Simulation summary

Within ωB97X-D3(BJ), gaseous ZrHF2⁺ (singlet, cation of: difluorohydridozirconium) is found to have a vibrational wavenumber in the harmonic approximation (mode 1 out of 6, lowest first) of 170 1/cm, a vibrational wavenumber in the harmonic approximation (mode 2 out of 6, lowest first) of 366 1/cm, a vibrational wavenumber in the harmonic approximation (mode 3 out of 6, lowest first) of 532 1/cm, a vibrational wavenumber in the harmonic approximation (mode 4 out of 6, lowest first) of 772 1/cm, a vibrational wavenumber in the harmonic approximation (mode 5 out of 6, lowest first) of 776 1/cm and a vibrational wavenumber in the harmonic approximation (mode 6 out of 6, lowest first) of 1886 1/cm. An O atom (neighbours Zn at 1.98 Å (which has 4 O), In at 2.10 Å (6 O), In at 2.13 Å (6 O), In at 2.51 Å (6 O); H at 2.16 Å; 2.16 Å from the defect) at interstitial H (charge 0; as H on metal; nearest metals Zn at 1.7 Å, In at 2.2 Å, Zn at 2.3 Å, In at 2.6 Å and Zn at 2.9 Å) in non-crystalline In-Zn oxide of metal composition In:Zn = 1:1 was studied in r²SCAN (remark: a learned potential made the glass; the structure isn't a minimum in HSE06; this form is never the stable one in HSE06), where its l = 0 component of the spin population in the atom's PAW augmentation sphere equals 0.004 electrons and its p-orbital spin population in the atom's PAW sphere equals 0.125 electrons. Fe on Ga's site next to a vacancy of Ga in wurtzite GaN (P63mc) (charge -2, spin 3, about C1 symmetry, nucleus: N with 1 Fe at 1.84 Å and 2 Ga at 1.86 to 1.87 Å, 1.84 Å from the atom with the most spin) was studied in r2SCAN on HSE06 geometries (remark: the sign means little, as η is near 1), where its ¹⁴N nuclear quadrupole coupling constant equals 1.19 MHz. The reaction Sc (adatom) + Ga (top layer) → Sc (top layer) + Ga (adatom) (an adatom's exchange into the top layer) on clean GaN (10-10) (surface supercell of 1.32 nm²) was studied in transition-state theory on RPBE//r2SCAN+rVV10 (remark: not checked against measurements), where its log10[k(700 °C)/s⁻¹] equals 10.7, its log10[k(900 °C)/s⁻¹] equals 11.1 and its log10[k(1100 °C)/s⁻¹] equals 11.3.